DFT-r2SCAN predicts that orthorhombic B₄Mo₃Ti₃ (1 1 3) (Amm2, No. 38) has a surface energy of 3.23 J/m².
r2SCAN with independent particles and PBE0's gap predicts that CaLu2O4 (Cmcm) (gap: own, wavelength: 589, thickness: 500) has a spread of the onset of absorption between polarisations of 0.08 eV, an absorption coefficient at 589 nm of 0.00 per μm, a limiting solar efficiency of a film 500 nm thick of 0.0 %, an electronic permittivity by independent particles of 3.57 and a Abbe number of 55.0.
r2SCAN+U gives Na6Ni3MnSb2O12 (P2) (remark: the magnetic order is undecided) a largest atomic moment of 4.25 μB, a magnetisation of 0.13 T and a lead of parallel spins over the best other order of -1 meV per magnetic atom.
DFT-r2SCAN gives CaGeO₃ wollastonite (P1̄, No. 2) a formation energy of -2.51 eV per atom. Experimentally, it has a formation enthalpy of -1285.3 kJ/mol (triclinic, 298 K).